Simulation summary

r²SCAN+rVV10 run on 3-cation-layer unsupported (001) slab of anatase TiO2 (space group I41/amd), clean surface (remark: not checked against measurements) finished: surface stress along the cell's 3.77 Å edge (positive if tensile) = 2.91 N/m, surface stress perpendicular to the cell's 3.77 Å edge (positive if tensile) = 2.94 N/m, magnitude of the shear surface stress along the cell's 3.77 Å edge = 0.08 N/m